Computed values

compound & case & method & remark & result \\
\hline
AlCpI adsorbed on Al/Sc-terminated Al3Sc(111) & - & rev-vdW-DF2 & - & net charge of the adsorbed species by Bader analysis -0.56 e; work function change upon adsorption at one adsorbate per 1.16 nm² -0.54 eV; maximum harmonic vibrational wavenumber of the adsorbate 3154 cm⁻¹ \\
SiMe3(NHSiMe3) adsorbed on β-Si3N4(0001) with 6.0 F and 6.0 NH per nm² & coverage 0.67 per nm², intact & r²SCAN+rVV10 & - & net charge of the adsorbed species by Bader partitioning 0.04 e; ΔE$_{vac}$ on adsorption 0.04 eV \\
BuSH adsorbed on bare Si(100), with buckled dimers (p(2×2)) & coverage 0.85 per nm², intact & r²SCAN+rVV10 & - & net charge of the adsorbed species by Bader partitioning -0.02 e; ΔE$_{vac}$ on adsorption -0.85 eV \\
SiHCH$_{3}$ adsorbed on C49 TiSi$_{2}$(021) with Si termination (a < c < b setting) & - & rev-vdW-DF2 & - & net charge of the adsorbed species by Bader analysis -0.10 e; work function change upon adsorption at one adsorbate per 1.36 nm² -0.46 eV; maximum harmonic vibrational wavenumber of the adsorbate 3038 cm⁻¹ \\
Mo(C6H6)2 adsorbed on Mo(110) precovered with 4.6 NH per nm² & 1.75 nm² cell & rev-vdW-DF2 & - & net charge of the adsorbed species by Bader analysis -0.80 e; ΔΦ (after minus before adsorption) -0.20 eV; maximum harmonic vibrational wavenumber of the adsorbate 3091 cm⁻¹ \\
CC(O)O/Cu(111) adsorption system & - & rev-vdW-DF2 & - & net charge of the adsorbed species by Bader analysis -1.04 e; work function change upon adsorption at one adsorbate per 0.9 nm² 1.28 eV; maximum harmonic vibrational wavenumber of the adsorbate 1587 cm⁻¹ \\
Co(0001) with adsorbed MoF$_{6}$ and no other surface species or termination layer & coverage 1.19 per nm², intact & r²SCAN+rVV10 & at best metastable, as a reacted form is lower in r2SCAN+rVV10 & net charge of the adsorbed species by Bader partitioning -1.01 e; change in surface work function due to the adsorbate 0.87 eV; adsorbate magnetic moment, Hirshfeld spin analysis, magnitude 1.14 μB \\
NMe3 adsorbed on 4H-SiC(0001), with one OH on each top Si atom & coverage 1.02 per nm², intact & r²SCAN+rVV10 & an idealized termination & net charge of the adsorbed species by Bader partitioning 0.08 e; ΔE$_{vac}$ on adsorption -0.58 eV \\
Al(CH3CH(CH2)CH3)F adsorbed on Al/Rh-terminated RhAl(110) & - & rev-vdW-DF2 & - & net charge of the adsorbed species by Bader analysis 0.35 e; work function change upon adsorption at one adsorbate per 1.01 nm² -0.20 eV; maximum harmonic vibrational wavenumber of the adsorbate 2999 cm⁻¹ \\
Co(CH$_{2}$CHCH$_{2}$)(CO)$_{2}$* on Co/Si-terminated CoSi(100) & - & rev-vdW-DF2 & - & net charge of the adsorbed species by Bader analysis -0.64 e; work function change upon adsorption at one adsorbate per 1.17 nm² 0.27 eV; maximum harmonic vibrational wavenumber of the adsorbate 3083 cm⁻¹ \\
SiClN(CH$_{3}$)$_{2}$* on tetragonal MoSi$_{2}$(110) (Mo/Si termination) & - & rev-vdW-DF2 & - & net charge of the adsorbed species by Bader analysis -0.32 e; work function change upon adsorption at one adsorbate per 1.25 nm² -0.17 eV; maximum harmonic vibrational wavenumber of the adsorbate 2992 cm⁻¹ \\
benzotriazole adsorbed on bare Cu2O(111) & coverage 0.81 per nm², intact & r²SCAN+rVV10 & - & net charge of the adsorbed species by Bader partitioning 0.05 e; ΔE$_{vac}$ on adsorption -1.11 eV \\
SiI$_{4}$ on a suspended single layer of MoS$_{2}$ & coverage 0.72 per nm², intact & r²SCAN+rVV10 & - & net charge of the adsorbed species by Bader partitioning 0.05 e; ΔE$_{vac}$ on adsorption -0.10 eV \\
cyclo[CH2CHCHCHCHCHCHCH] adsorbed on Si-terminated PtSi(011) (axes b < a < c) & - & rev-vdW-DF2 & - & net charge of the adsorbed species by Bader analysis -1.17 e; work function change upon adsorption at one adsorbate per 1.58 nm² -0.35 eV; maximum harmonic vibrational wavenumber of the adsorbate 3058 cm⁻¹ \\
CH$_{2}$CHCH$_{2}$ on Al-terminated θ-CuAl$_{2}$(001) & - & rev-vdW-DF2 & - & net charge of the adsorbed species by Bader analysis -1.97 e; work function change upon adsorption at one adsorbate per 1.46 nm² 0.05 eV; maximum harmonic vibrational wavenumber of the adsorbate 2935 cm⁻¹ \\
NO adsorbed on the hydroxylated (0001) surface of α-Al$_{2}$O$_{3}$, with 15.3 bridging OH groups per nm² & coverage 0.73 per nm², intact & r²SCAN+rVV10 & - & net charge of the adsorbed species by Bader partitioning -0.07 e; ΔE$_{vac}$ on adsorption 0.13 eV; adsorbate magnetic moment, Hirshfeld spin analysis, magnitude 0.97 μB \\